1. BiNb3O9 in P21/m: hybrid DFT (HSE06) E_form -2.45 eV per atom
2. Y2NiAl8 in P4/mmm: DFT (r2SCAN) crystallographic density Dx 3.82 g/cc, E_compound − E_competing phases 34 meV atom⁻¹, E_coh per atom 4.25 eV per atom, DOS at EF 0.26 per eV per atom
3. HoNi4In in P63mc, (10-10) surface: RPBE Ead of N using RPBE -0.20 eV
4. W2Re3O2N8H5 (1 1 1) in P1: r2SCAN+rVV10 (remark: may be polar) surface energy γ 2.24 J m-2
5. Zr6Os4Hg3 in I4/mmm, compare: mixture: LDA against the same mixture relaxed again LDA energy relative to the mixture of competing phases 14 meV atom⁻¹
6. Ti9Si12Se2S in Imm2: DFT (r2SCAN) bulk modulus B 131 GPa
7. BaMg3Al2Ge2O10F2 in C2: hybrid DFT (HSE06) theoretical Eg 6.15 eV
8. Hg2Mo3I7Cl in P-1: r2SCAN+rVV10 atomic volume 33.5 A^3/atom
9. RuTeS in P213, (100) surface: r2SCAN+rVV10 surface energy γ 1.25 J m-2
10. CaV2O6 (0 0 1) in I4/mmm: r2SCAN+rVV10 E_vac − E_VBM (semilocal DFT) 8.19 eV, electron affinity χ from a semilocal functional 7.32 eV
11. Mg3Co2F12 in P-421m: DFT (r2SCAN) E_form -3.03 eV per atom
12. Al35P36H3 in P3m1: DFT (r2SCAN) theoretical Eg 2.27 eV
13. BAs3N in P1: DFT (r2SCAN) E_form -0.52 eV per atom
14. MnGeO4 in Cmmm: r2SCAN+U theoretical Eg 1.01 eV
15. Mg2Ge3O8 in P4332: DFT (r2SCAN) shear elastic modulus 63 GPa, elastic modulus (E) 167 GPa
16. Ba2SrMg2Cu2P4 (10-12) in P-3m1: DFT (r2SCAN) IP 2.58 eV
17. BiAl3Te6 in P-31c: DFT (r2SCAN) atomic volume 45.5 A^3/atom
18. Sr12Al14O32Te in I-4, Be on Al's site: derived from HSE06, and from the study of a defect (r2SCAN, against HSE06's band edges, with one trapped carrier's self-interaction removed) energy separation between the dopant's acceptor level and the closer band edge 1.17 eV
19. HfZr2Ni2 in P4/mbm: DFT (r2SCAN) crystallographic density Dx 9.06 g/cc, E_compound − E_competing phases 63 meV atom⁻¹, E_coh per atom 5.73 eV per atom, DOS at EF 1.01 per eV per atom
20. Ce3PtZrO9 in Fmmm: DFT (r2SCAN) atomic volume 12.9 A^3/atom
21. AlIr2O6 in Pbcn: DFT (r2SCAN) max. atomic moment 0.42 μ_B, magnetisation μ0M 0.10 T, magnitude of the spin polarization at the Fermi level 28 %, min(E_non-FM) − EFM 7 meV per magnetic atom
22. Zn7Ga2 (2-1-11) in P-31m: DFT (r2SCAN) (remark: on (2−1−11), next to Zn) activation barrier Ea for H2O(ads) dissociation calculated with the r2SCAN functional 1.19 eV, ΔE‡_diss from H2O(g) (r²SCAN) 0.98 eV, r2SCAN dissociative adsorption energy of H2O (adjacent fragments) 0.21 eV, H2O dissociation TS energy (r2SCAN) 0.98 eV
23. ZnZrN2 in Pna21, ISPIN = 1: hybrid DFT (HSE06) atomic volume 13.6 A^3/atom
24. KSc2Hf3B8O2 in P-3m1: DFT (r2SCAN) net spin moment 0.00 μB/atom
25. CaSnSe2 in I41/amd, start: HSE06: G0W0 from HSE06 smallest direct quasiparticle gap from G0W0 on top of HSE06 1.22 eV, minimum direct gap minus fundamental gap (G0W0 on HSE06) 0.03 eV
26. V2W3O14 in R-3m: r2SCAN+U+rVV10 theoretical Eg 1.74 eV
27. Th2CBi2 (0001) in R-3m: r2SCAN+rVV10 work function Φ 4.94 eV
28. CuGaAlO3(OH) in Pmn21: r2SCAN+D4 E_form -2.01 eV per atom
29. TlZn3Be8Te12 in P1: r2SCANh net spin moment 0.00 μB/atom
30. Ni2B in I4/mcm, (112) surface, no spin: DFT (r2SCAN) surface energy γ 2.51 J m-2
31. ScAl in Pbam: DFT (r2SCAN) atomic volume 19.4 A^3/atom
32. YFe3Si2 (11-21) in P6/mmm: DFT (r2SCAN) surface energy γ 1.93 J m-2